DFT results

When HfZr3C2N2 (Cm, No. 8) (-4.5% (001) biaxial strain, out-of-plane dimension fixed) is calculated with DFT-LDA (remark: doubtful: the k-mesh, or the interpolation on it, may be too coarse), the D(E) averaged from about 0.2 eV below to about 0.2 eV above EF is 0.239 states/eV per atom.
We ran DFT (PBEsol) on MgCoO2 (P4/mmm, No. 123) and found that its D(E) averaged from about 0.2 eV below to about 0.2 eV above EF is 0.707 states/eV per atom, its ⟨vF⟩ is 2.657 10⁵ m/s, its spin polarization P close to the Fermi level is -73.14 % and its maximum atom-resolved spin moment is 1.391 Bohr magnetons.
We ran BLYP on Ag3Sn (Pmmn, No. 59) (with the lattice vectors of Cu3Sn) and found that its D(E) averaged from about 0.2 eV below to about 0.2 eV above EF is 0.242 states/eV per atom.
When V2SSe2 (P-3m1) (at 3 GPa) is calculated with PBE+D3(BJ), the D(E) averaged from about 0.2 eV below to about 0.2 eV above EF is 0.727 states/eV per atom and the maximum atom-resolved spin moment is 0.000 Bohr magnetons.
We ran DFT (PBE) on TaAs (F-43m) and found that its D(E) averaged from about 0.2 eV below to about 0.2 eV above EF is 1.124 states/eV per atom.
When SnHg2Se2Te (P3m1, No. 156) is calculated with DFT (PBEsol), the D(E) averaged from about 0.2 eV below to about 0.2 eV above EF is 0.259 states/eV per atom.
We ran SCAN on BaNi2As2 (I4/mmm) (at 20 GPa) and found that its D(E) averaged from about 0.2 eV below to about 0.2 eV above EF is 0.510 states/eV per atom.
We ran DFT-LDA on Ti5AlI2 (I4/mmm, No. 139) ([001] axis strained uniaxially by -2%) (remark: doubtful: the average over energy may be far from the value at the Fermi level itself, and can even change the other way) and found that its D(E) averaged from about 0.2 eV below to about 0.2 eV above EF is 1.034 states/eV per atom.
When a sheet of NbMoS4 (+2% uniaxial strain in its plane, at right angles to a shortest lattice vector) is calculated with GFN1-xTB (tight binding), the D(E) averaged from about 0.2 eV below to about 0.2 eV above EF is 0.872 states/eV per atom, the elastic strain energy is 2.683 meV/atom and the σ2D (uniaxial, tensile positive) is 1.258 N/m.
When Pt3PdGe4 (Pm, No. 6) ([010] axis strained uniaxially by +2%) is calculated with RPBE, the D(E) averaged from about 0.2 eV below to about 0.2 eV above EF is 0.265 states/eV per atom.
We ran DFT (PBEsol) on ZrNb3Si2Ge2 (Pmm2, No. 25) ((001) plane strained biaxially by +1.6%) and found that its D(E) averaged from about 0.2 eV below to about 0.2 eV above EF is 0.551 states/eV per atom and its average in-plane stress (tensile positive) is 5.245 GPa.
We ran r2SCAN meta-GGA on Pb3NBi (Pm-3m, No. 221) (remark: doubtful) and found that its D(E) averaged from about 0.2 eV below to about 0.2 eV above EF is 0.469 states/eV per atom.